We ran r2SCAN meta-GGA on Li substituting for Co in a sheet of CoCl2 (14.3% Li) and found that its theoretical HOMO-LUMO gap is 0.137 eV.
We ran LAK on Pb_{In} (next to 1 As and 3 P) in trigonal In2AlPAs2 (P3m1) (substitution level 1/8) (remark: doubtful: the moment doesn't fit the electron count, so bands are partly filled on this k-mesh) and found that its theoretical HOMO-LUMO gap is 0.000 eV.
We ran PBE+D3(BJ) on Vac_{Te} (q = 0) (site 1 of 6) in monoclinic BiSb3Te6 (Cm) (supercell of 30 atoms) and found that its theoretical HOMO-LUMO gap is 0.131 eV.
We ran DFT (PBE) on Vac_{Pt} (q = 0) in monoclinic SnPtS2Te2 (Cm) (supercell of 24 atoms) and found that its theoretical HOMO-LUMO gap is 0.000 eV.
When GaAlAsSb (R3m) is calculated with DFT (PBEsol), the theoretical HOMO-LUMO gap is 0.000 eV.
We ran vdW-DF-C09 on Mo substituting for Ta (site 2 of 2) in NiTiTa2O8 (Imm2) (1 in 6) and found that its theoretical HOMO-LUMO gap is 0.000 eV.
When monoclinic Sn2Si3Ge5 (Cm) is calculated with rVV10, the theoretical HOMO-LUMO gap is 0.000 eV.
When monoclinic HfSnS4 (P2/m) (+1.5% (100) biaxial strain ({0001} of the parent hexagonal lattice)) is calculated with PBE+D3(BJ), the theoretical HOMO-LUMO gap is 0.000 eV.
We ran DFT (PBEsol) on Ge_{Al} in 413 MAX phase Ti4AlN3 (16.7% Ge doping) and found that its theoretical HOMO-LUMO gap is 0.000 eV.
We ran rev-vdW-DF2 on a neutral Mo-on-S antisite (site 3 of 4) in WMo3S8 (Pmm2) (24-atom cell) and found that its theoretical HOMO-LUMO gap is 0.000 eV.
When Sb_{Sn} (next to 3 Ge and 1 Si) in trigonal Sn2Ge5Si (P3m1) (substitution level 1/8) is calculated with r2SCAN meta-GGA, the theoretical HOMO-LUMO gap is 0.000 eV.
When an atomically thin sheet of titanium disulfide is calculated with DFT (PBE), the theoretical HOMO-LUMO gap is 0.056 eV.